r2SCAN meta-GGA gives an O atom (bonded to 4 In; 2.85 Å from the defect) at interstitial H (charge -1; as H on metal; nearest metals Ga at 1.6 Å, Zn at 1.7 Å, In at 3.3 Å, Ga at 3.4 Å and In at 3.4 Å) in amorphous InGaZnO4 of low density (5.24 g/cm³) (remark: not checked against measurements; a learned potential made the glass; usually not the lowest form at this charge; without the cell's charged background, about 0.2 eV higher per unit of positive charge; with the core hole its sign may differ) an initial-state O 1s binding-energy shift (relative to its element's mean in the defect-free film) of 0.35 eV and an initial-state O 1s binding-energy shift (relative to the same atom without the defect) of 0.02 eV.